First-principles data

According to DFT-r2SCAN, hexagonal Zr4GaC2Sb [No. 187] has an average net Bader charge per Zr atom of 1.64 e, an average net Bader charge per Ga atom of -1.11 e, an average net Bader charge per C atom of -2.21 e and an average net Bader charge per Sb atom of -1.04 e. At the DFT-r2SCAN level, orthorhombic Na4P3 [No. 63] shows an average net Bader charge per Na atom of 0.82 e and an average net Bader charge per P atom of -1.09 e. According to DFT-r2SCAN, orthorhombic Sc4BiSe2 [No. 63] has an average net Bader charge per Sc atom of 1.32 e, an average net Bader charge per Bi atom of -1.84 e and an average net Bader charge per Se atom of -1.73 e. At the r²SCAN+rVV10 level, tetragonal La9CSb5O4 [No. 85] shows an average net Bader charge per La atom of 1.76 e, an average net Bader charge per C atom of -1.88 e, an average net Bader charge per Sb atom of -1.68 e and an average net Bader charge per O atom of -1.38 e. According to DFT-r2SCAN, hexagonal ErZnGa [No. 194] has an average net Bader charge per Er atom of 1.52 e, an average net Bader charge per Zn atom of -0.53 e and an average net Bader charge per Ga atom of -0.99 e. According to r²SCAN+rVV10, triclinic C16H13N3O5S [No. 2] has an average net Bader charge per C atom of 0.14 e, an average net Bader charge per H atom of 0.15 e, an average net Bader charge per O atom of -1.05 e, an average net Bader charge per N atom of -0.76 e and an average net Bader charge per S atom of 3.45 e. According to DFT-r2SCAN, rhombohedral Mg2Zr2Pt3 [No. 160] has an average net Bader charge per Mg atom of 1.57 e, an average net Bader charge per Zr atom of 1.75 e and an average net Bader charge per Pt atom of -2.21 e. According to DFT-r2SCAN, cubic Y2MgAl [No. 225] has an average net Bader charge per Y atom of 1.22 e, an average net Bader charge per Mg atom of 0.24 e and an average net Bader charge per Al atom of -2.68 e. At the DFT-r2SCAN level, orthorhombic Ag7Zn3Ga2 [No. 69] shows an average net Bader charge per Ag atom of -0.16 e, an average net Bader charge per Zn atom of 0.29 e and an average net Bader charge per Ga atom of 0.14 e. According to DFT-r2SCAN, orthorhombic TaZnGa [No. 38] has an average net Bader charge per Ta atom of 0.60 e, an average net Bader charge per Zn atom of -0.26 e and an average net Bader charge per Ga atom of -0.34 e. According to DFT-r2SCAN, NiPd7Pt4 [P-3m1] has an average net Bader charge per Ni atom of 0.35 e, an average net Bader charge per Pd atom of 0.02 e and an average net Bader charge per Pt atom of -0.12 e. At the DFT-r2SCAN level, rhombohedral Sc3MnRh4 [No. 166] shows an average net Bader charge per Sc atom of 1.58 e, an average net Bader charge per Mn atom of 0.66 e and an average net Bader charge per Rh atom of -1.35 e.